Crystal  Space group  Method  Result
K3AgHg2F9  P-3m1  DFT-r2SCAN  nearest neighbours (Ag–F) 2.19 Å; nearest neighbours (Hg–F) 2.25 Å; nearest neighbours (K–F) 2.98 Å
NaLiHfF6  P-31c  DFT-r2SCAN  nearest neighbours (Hf–F) 2.00 Å; nearest neighbours (Li–F) 2.03 Å; nearest neighbours (Na–F) 2.32 Å